Calculated properties

## initially unpassivated aluminum (111) surface with bromine adsorbed to an areal density of 7.3 atoms/nm², 0.83 nm² cell
r2SCAN+rVV10 results
remark: a rebuilt layer, which a real surface needn't reach; from a provisional projection
mean ICOHP of the intact Al–Al back bonds before modification, for surface Al bonded to 1 Br of the added atoms: -1.95 eV
average back-bond ICOHP to Al after surface modification (unbroken bonds, surface Al with 1 added Br): -1.91 eV

## RuAl (110) surface, bare before adsorption, with 12.0 × 10¹⁴ N atoms/cm² adsorbed, 1.00 nm² cell
r2SCAN+rVV10 results
remark: a rebuilt layer, which a real surface needn't reach; from a provisional projection; r2SCAN+rVV10's magnetism here may be an artefact
initial-state average ICOHP of the back bonds to Al left unbroken, for surface Ru that gains 1 added N neighbours: -1.77 eV
back-bond strength as mean ICOHP after modification, intact Ru–Al bonds of surface Ru bonded to 1 added N: -1.48 eV